Computed values

- Sc2FeCo3 (R-3m), Au_Fe, on 1 of 4 sublattice sites: r²SCAN density of states within about 0.4 eV of the Fermi energy 0.816 states/eV per atom, DOS spin polarization near E_F -45.72 %, maximum local spin moment 2.618 μ_B